First-principles data

Sc₃Ni₂₀B₆ (scandium nickel boride) [Fm3̄m] | r2SCAN | real dielectric function ε1(633 nm) -3.2 | imaginary permittivity ε″ at 633 nm 23
Mg₂IrSi (magnesium iridium silicide) [P6₃/mmc] | r2SCAN | real dielectric function ε1(633 nm) 3.2 | imaginary permittivity ε″ at 633 nm 13
La2Au3Al4Ge [P-4m2] | r2SCAN | real dielectric function ε1(633 nm) 1.4 | imaginary permittivity ε″ at 633 nm 18
intermetallic Pd₁₄AgSn [P4/mmm] | r2SCAN | real dielectric function ε1(633 nm) -13 | imaginary permittivity ε″ at 633 nm 18
YPt3Al2 [P63/mmc] | r2SCAN | real dielectric function ε1(633 nm) -3.1 | imaginary permittivity ε″ at 633 nm 11
Y6Ni2Te [Immm] | r2SCAN | real dielectric function ε1(633 nm) -0.46 | imaginary permittivity ε″ at 633 nm 14
NiPtCuZn [F-43m] | r2SCAN | real dielectric function ε1(633 nm) -4.9 | imaginary permittivity ε″ at 633 nm 22
intermetallic La₃Mg₄In₄ [Immm] | r2SCAN | real dielectric function ε1(633 nm) -1.6 | imaginary permittivity ε″ at 633 nm 29
Na2CuSb2 [C2/m] | r²SCAN+rVV10 | real dielectric function ε1(633 nm) 6.5 | imaginary permittivity ε″ at 633 nm 11
intermetallic BaAu₃In₂ [Cmcm] | r2SCAN | real dielectric function ε1(633 nm) -9.1 | imaginary permittivity ε″ at 633 nm 17
intermetallic TaVPt₂ [P4/mmm] | r2SCAN | real dielectric function ε1(633 nm) -1.6 | imaginary permittivity ε″ at 633 nm 29
ThGe2 [Cmmm] | r2SCAN | real dielectric function ε1(633 nm) 4.4 | imaginary permittivity ε″ at 633 nm 17
intermetallic Ba₆MgZn₅ [Cmmm] | r2SCAN | real dielectric function ε1(633 nm) -2.1 | imaginary permittivity ε″ at 633 nm 13
intermetallic LaAuZn₃ [Cmcm] | r2SCAN | real dielectric function ε1(633 nm) -7.8 | imaginary permittivity ε″ at 633 nm 16
Ca₂AgGe₂ (calcium silver germanide) [P4/mbm] | r2SCAN | real dielectric function ε1(633 nm) 0.11 | imaginary permittivity ε″ at 633 nm 14
CePd₂P₂ (cerium palladium phosphide) [I4/mmm] | r2SCAN | real dielectric function ε1(633 nm) 0.99 | imaginary permittivity ε″ at 633 nm 16